Computed values

Compound & Symmetry & measured & Theory & Elastic stiffness constant C13 [GPa] & Elastic stiffness constant C33 [GPa] & Elastic stiffness constant C44 [GPa] & Poisson's ratio (Voigt–Reuss–Hill average) & Longitudinal wave velocity of the polycrystalline aggregate [km/s] & Polycrystalline transverse sound velocity [km/s] \\
\hline
cadmium metastannate (CdSnO3) & R3c, No. 161 & CdSnO3 (perovskite structure, Pnma): longitudinal speed of sound = 6.33 km/s (polycrystal), transverse speed of sound = 3.38 km/s (polycrystal) & DFT (PBEsol) & 109.6 & 197.6 & 72.16 & 0.308 & 5.901 & 3.108 \\
Y2ScZn & P4mm & - & DFT (PBEsol) & 40.32 & 74.01 & 38.50 & 0.261 & 4.365 & 2.484 \\